At the DFT (r2SCAN) level, LaCuGa2Al [I-4m2] shows a heat of formation of -0.6 eV per atom. At the DFT (r2SCAN) level, Mg5MnRh6 [Cmmm] shows a heat of formation of -0.5 eV per atom. According to r2SCAN+rVV10, RbTl2(CO3)2 [P-1] has a shortest C–O bond length of 1.27 angstrom, a shortest Tl–O bond length of 2.33 angstrom and a shortest Rb–O bond length of 2.85 angstrom. At the r2SCAN+rVV10 level, CuPt-ordered In0.5Ga0.5Sb shows a G-modulus of 26.9 GPa, a tensile modulus of 68.4 GPa, a Poisson ratio (ν) of 0.27, a D_calc of 5.63 g/cm^3, a bulk modulus of 49.5 GPa and a Ranganathan–Ostoja-Starzewski anisotropy index of 0.50.